Computed values

We ran HSE12s on an In-for-Si substitution in Co₂HfSi₂ (space group #139) (1 in 10) and found that its DOS within ~0.4 eV of E_F is 0.287 states/eV per atom.
We ran HSE12s on Ru4Cu3Al7 (space group P4/mmm) and found that its DOS within ~0.4 eV of E_F is 0.224 states/eV per atom, its G_H is 102.9 GPa, its Young's modulus (Voigt–Reuss–Hill average) is 257.3 GPa, its single-crystal elastic constant C11 is 310.6 GPa, its single-crystal elastic constant C12 is 121.1 GPa and its single-crystal elastic constant C13 is 109.7 GPa.
We ran hybrid DFT (HSE06) on an In-for-Bi substitution in Y₆CuBi₂ (space group #157) (1 in 6) and found that its DOS within ~0.4 eV of E_F is 0.593 states/eV per atom, its spin polarisation in the vicinity of the Fermi level is 12.73 %, its net spin magnetization integrated over the cell is 14.91 Bohr magnetons and its maximum site-projected spin moment is 0.518 Bohr magnetons.
We ran hybrid DFT (HSE06) on a neutral Ga self-interstitial in CaTi₂Ga₄ (space group #139) (28-atom cell) and found that its DOS within ~0.4 eV of E_F is 0.485 states/eV per atom.
When RuCuZn₂ (space group #12) is calculated with BEEF-vdW, the DOS within ~0.4 eV of E_F is 0.555 states/eV per atom.
When Sr₂RuGa₆ (space group #147) is calculated with mBEEF, the DOS within ~0.4 eV of E_F is 0.430 states/eV per atom.
We ran r2SCAN+rVV10 on neutral Mo on the Co site in Mo₄Co₃ (space group #65) (28-atom cell) and found that its DOS within ~0.4 eV of E_F is 0.991 states/eV per atom.
We ran DFT (PBEsol) on a neutral vacancy on the Au sublattice in BaCaMgAu₂ (space group #119) (25-atom cell) and found that its DOS within ~0.4 eV of E_F is 0.644 states/eV per atom.
We ran TM on neutral Al on the Ga site in GaAl₅ (space group #164) (24-atom cell) and found that its DOS within ~0.4 eV of E_F is 0.407 states/eV per atom.
We ran DFT-LDA on a Ni-for-Rh substitution in CsCl-type RhIn (space group #221) (25% Ni) and found that its DOS within ~0.4 eV of E_F is 0.571 states/eV per atom.
We ran DFT (r2SCAN) on MgYZn₄ (space group #191) and found that its DOS within ~0.4 eV of E_F is 0.450 states/eV per atom.
When a Bi-for-Se substitution (site 1 of 2) in 3R-NbSe₂ (1 in 32) is calculated with r2SCAN+SOC (remark: doubtful: the cells may differ in a second way, such as a distortion that only some of them made, so their differences needn't come from the stated change), the DOS within ~0.4 eV of E_F is 0.597 states/eV per atom.
When FeCo₃Ni₈ (space group #162) is calculated with r2SCAN+rVV10, the DOS within ~0.4 eV of E_F is 0.925 states/eV per atom, the spin polarisation in the vicinity of the Fermi level is -67.70 % and the maximum site-projected spin moment is 3.087 Bohr magnetons.
When a neutral vacancy on the Ga sublattice in Ag₂GaGeTe₄ (space group #82) (32-atom cell) is calculated with r2SCAN+SOC, the DOS within ~0.4 eV of E_F is 0.273 states/eV per atom.
We ran hybrid DFT (HSE06) on AuAgGe₄P₄ (space group #13) and found that its DOS within ~0.4 eV of E_F is 0.264 states/eV per atom.
We ran DFT (PBEsol) on Mo substituting for Zr in Ba2ScZrO6 (space group Fm-3m) (1 in 4) (remark: doubtful) and found that its DOS within ~0.4 eV of E_F is 0.548 states/eV per atom.